An In atom (bonded to 5 O; 3.29 Å from the defect) at an O vacancy (charge +2; the missing O was bonded to 1 In, 2 Ga and 1 Zn; nearest metals Ga at 2.2 Å, Ga at 2.2 Å, In at 2.3 Å, Zn at 2.7 Å and In at 3.3 Å) in amorphous InGaZnO4 was studied in r²SCAN (remark: such values missed their lab check, which had only other elements; a learned potential made the glass; the sign means little, as η is near 1), where its ¹¹⁵In NQCC (C_Q) equals 66 MHz and its η_Q equals 0.92.